Calculated properties

Compound  Space group  System  Functional  Remark  Result
wurtzite gallium mononitride  -  arsenic-zinc pair (AsN–ZnGa), charge 0, spin 1/2, about Cs symmetry, nucleus: Ga with 3 N at 1.92 to 1.94 Å and 1 As at 2.28 Å, 2.28 Å from the atom with the most spin, mean of 2 alike  DD-PBE0 on HSE06 geometries  -  quadrupole coupling eQVzz/h of ⁶⁹Ga 11.9 MHz; net spin on the atom (in its Voronoi cell) 0.014 electrons
beta-gallia  C2/m  bromine substitutional on oxygen (BrO), charge +2, spin 1/2, on the O site with 3 Ga at a mean 1.91 Å, about C1 symmetry, nucleus: Ga with 6 O at 1.90 to 2.08 Å, 2.08 Å from the atom with the most spin  HSE06  this charge is never the stable one  quadrupole coupling eQVzz/h of ⁶⁹Ga 13.8 MHz; field-gradient asymmetry η 0.13; net spin on the atom (in its Voronoi cell) -0.005 electrons; net s spin on the atom (in its PAW sphere) -0.002 electrons; net p spin on the atom (in its PAW sphere) -0.004 electrons; net d spin on the atom (in its PAW sphere) -0.001 electrons